Calculated properties

| formula | space group | case | method | remark | result |
|---|---|---|---|---|---|
| amorphous Ga-Zn-O with Ga:Zn = 2:1 | - | Ga atom (neighbours O at 1.87, 1.91, 1.93, 1.93 and 2.07 Å; nearest metal Ga at 2.99 Å; 5.38 Å from the defect) at an O vacancy holding one H (charge 0; as H on metal; the missing O was bonded to 2 Ga and 1 Zn; nearest metals Zn at 1.7 Å, Ga at 1.8 Å, Ga at 2.2 Å, Zn at 3.8 Å and Zn at 3.8 Å) | LAK on r2SCAN geometries | a learned potential made the glass; the structure isn't a minimum in HSE06; it may ionize in a larger cell; this form is never the stable one in HSE06 | spin-up minus spin-down s-electron count in the atomic PAW sphere 0.006 electrons; p-projected spin density integrated over the atomic PAW sphere 0.003 electrons; atomic d spin population ρd within the PAW radius 0.001 electrons |
| α-Al2O3 | R-3c | C on Al's site next to a vacancy of O, net spin 2 μB at charge -1 and 1 μB at charge -2 | r²SCAN | the same atoms are lower as another defect; it has rearranged away from the named sites; such barriers missed their lab check, and real ones can be far lower | classical barrier to electron trapping by the defect in charge state -1, from configuration-coordinate curves 0.33 eV; activation barrier for capture of an electron at charge -1, Marcus model 0.34 eV; Marcus barrier for hole capture in charge state -2 0.62 eV |
| a free-standing (-111) film of 6 cation layers cut from monoclinic (P21/c) ZrO2 | - | 2×1 cell, bare, doped with 1 Si for Zr per 89 Å² cell, dopants in the second cation layer | LDA on r2SCAN+rVV10 geometries | not checked against measurements | reaction energy for Si doping from alpha-cristobalite, expelling monoclinic-phase ZrO2 1.864 eV per Si; doping-induced change in the vacuum level difference (dopant-side surface minus opposite surface) -0.06 eV |
| Al2O3/In0.5Ga0.5As(110) interface with a nearby arsenic vacancy | - | site 3.1 Å inside In0.5Ga0.5As from interface 1, where the upper (110) face of In0.5Ga0.5As meets Al2O3, with 2 Ga and 2 In nearest neighbours | HISS | one site in one model; a metastable level in HSE06; the same calculation in HSE06 missed its lab check | +3/+2 CTL relative to the In0.5Ga0.5As VBM 0.11 eV |
| t-phase ZrO2 (space group P42/nmc) with 6.25 cation% Ca and 6.25 cation% Mo | - | no applied stress, one SQS realization with cell contents Zr28Ca2Mo2O64 | HSE06 on r2SCAN+rVV10 geometries | the same calculation in r2SCAN+rVV10 missed its lab check | energy relative to the polar orthorhombic Pca2_1 phase -23.3 meV per formula unit |
| elementary step cyclo[CH2CHCHCH2CHCHCHCH]* → cyclo[CCH2CHCHCHCHCH2CH]* + H* on the Al/Cu-terminated θ-CuAl2(101) surface | - | - | optB88-vdW//rev-vdW-DF2 | the same calculation in rev-vdW-DF2 missed its lab check | saddle-point energy with respect to the gaseous reactant 0.11 eV |
| gas-phase dissociative ionization e⁻ + AlMe2(OPh) → AlMe(OPh) + CH3⁺ + 2 e⁻ | - | - | CCSD(T)//ωB97X-D3(BJ) | not checked against measurements | thermochemical threshold Eth(0 K) 13.37 eV |
| C | Fd-3m | pair made of a H interstitial defect and Ge on a lattice site, spin state with total moment 1 μB for defect charge 0 and 0 μB for defect charge -1, metastable form of the defect at charge 0 | r2SCAN + one-dimensional multiphonon theory with HSE06 coupling | the pair isn't bound at some charges; other routes probably dominate; such values missed their lab check badly, and real capture can be far faster | direct nonradiative multiphonon electron capture cross section at T = 300 K, initial charge state 0 4.2e-21 cm² |
| RhAl | Pm-3m | Mo diffusion by exchange with a vacancy, substitutional on the Rh site, paired with V_Rh | r²SCAN | this method missed its lab check | diffusion activation energy at constant vacancy concentration 3.57 eV |
| thermal ALD of CoSi2 on Co/Si-terminated CoSi2(110) from Co(iPr-amd)2, then SiHCl3, then H2 | - | doses: 10 Pa for 2 s then 100 Pa for 10 s then 100 Pa for 10 s, with 5 s purges, iPr-amd: N,N'-diisopropylacetamidinate | a mean-field microkinetic model on optB88-vdW//rev-vdW-DF2 (worse than guessing on published processes) | this model missed its lab check; the precursor already loosens a ligand as it lands; the model has no sink for the precursor's carbon, so any that stays limits growth; some by-products' volatility is assumed; no growth of CoSi2, with solid C favoured; that may be false, as this functional puts deposition too far uphill | net Co GPC at 300 °C 0.049 atoms/nm²; net Si GPC at 300 °C 0.023 atoms/nm² |
| a-In–Ga–Zn–O with cation ratio In:Ga:Zn = 1:4:1 | - | O atom (bonded to 2 Ga and 1 Zn; 2.96 Å from the defect) at interstitial H (charge -1; as a hydroxyl; nearest metals Zn at 2.7 Å, In at 2.7 Å, In at 3.1 Å, Zn at 3.2 Å and Ga at 3.3 Å) | LAK on r2SCAN geometries | such values missed their lab check; a learned potential made the glass; metals trap two of the electrons, and in HSE06 such forms are almost never as stable as charge +1 | ¹⁷O quadrupole coupling C_Q (eQV_zz/h) 4.50 MHz |
| initially bare amorphous InGaZnO4, then with 1.7 HCl per nm² added | - | recoil ejection of Cl from the surface, outward normal impulse on the chlorine atom, bound to 1 surface gallium atom and recessed 0.61 Å from the highest atom, 1.16 nm² simulation cell at 0 K | PBEsol on r2SCAN geometries | not checked against measurements; a learned potential made the glass | vertical dissociation energy for removing a neutral chlorine atom at fixed geometry 4.44 eV |